Simulation summary

According to MACE-MPA-0 (machine-learned potential), ordered Si0.5Ge0.5O2 (I-4) has a formation enthalpy of -2.38 eV per atom.
At the MS1 level, In4Sn3 (R-3m) (remark: doubtful: it includes the strain energy of another functional's geometry) shows a formation enthalpy of 0.05 eV per atom.